{"compound": "melt-quenched amorphous 59.4SrO-26.7Al2O3-5.3Y2O3-8.6SiO2 (mol%)", "method": "HSE06", "remark": "a learned potential made the glass", "calculated Eg including tail states [eV]": 4.72}
{"compound": "melt-quenched amorphous Ge20As50Te30", "method": "r²SCAN+rVV10", "remark": "a learned potential made the glass", "density ρ [g/cm^3]": 5.184, "elastic modulus [GPa]": 28.9, "mean coordination number (MCN)": 2.92, "average nearest-neighbor bond length [angstrom]": 2.557, "formation energy [eV per atom]": 0.0915}
{"compound": "melt-quenched amorphous 66.7SiO2-26.7B2O3-6.7Li2O (mol%)", "method": "r2SCAN", "remark": "a learned potential made the glass", "static k value": 4.17}
{"compound": "melt-quenched amorphous 74.2MgO-22Al2O3-3.8Sc2O3 (mol%)", "method": "r2SCAN", "remark": "a learned potential made the glass", "formation energy [eV per atom]": -2.954}
{"compound": "melt-quenched amorphous Ge20Sb7S50Te23", "method": "r²SCAN+rVV10", "remark": "a learned potential made the glass", "density ρ [g/cm^3]": 3.761, "elastic modulus [GPa]": 15.8, "mean coordination number (MCN)": 2.49, "average nearest-neighbor bond length [angstrom]": 2.388, "formation energy [eV per atom]": -0.174}
{"compound": "melt-quenched amorphous As50Sn15Sb5Te30", "method": "r²SCAN with HSE06's shift", "remark": "a learned potential made the glass; this method failed a lab check: Tauc gap, between like materials", "calculated Tauc gap [eV]": 0.268}
{"compound": "melt-quenched amorphous Ge15P10Se40Te35", "method": "r²SCAN with HSE06's shift", "remark": "a learned potential made the glass; this method failed a lab check: Tauc gap, between like materials", "calculated Tauc gap [eV]": 1.06}
{"compound": "melt-quenched amorphous 72.6SiO2-19.1Y2O3-8.3Al2O3 (mol%)", "method": "r²SCAN+rVV10", "remark": "a learned potential made the glass", "density ρ [g/cm^3]": 3.404, "elastic modulus [GPa]": 91.8, "average cation coordination": 4.82, "average nearest-neighbor bond length [angstrom]": 1.936, "formation energy [eV per atom]": -3.26}
{"compound": "melt-quenched amorphous 25.4Al2O3-37.6SrO-37SiO2 (mol%)", "method": "HSE06", "remark": "a learned potential made the glass", "calculated Eg including tail states [eV]": 5.09}
{"compound": "melt-quenched amorphous 66.7SiO2-24Y2O3-9.3Al2O3 (mol%)", "method": "a learned potential", "density ρ [g/cm^3]": 3.462, "total atom concentration [atoms/nm³]": 73.66, "mean coordination of the cations": 4.967}
{"compound": "amorphous Hf54Si39Al7 oxynitride with 50% N", "method": "r²SCAN with HSE06's shift", "remark": "a learned potential made the glass", "calculated Tauc gap [eV]": 3.78, "RI at 633 nm": 2.185}
{"compound": "a-Zr51P20Ta19Cu10", "method": "r2SCAN", "remark": "a learned potential made the glass", "density ρ [g/cm^3]": 8.185, "mean coordination number (MCN)": 11.8, "average nearest-neighbor bond length [angstrom]": 3.002, "formation energy [eV per atom]": -0.492}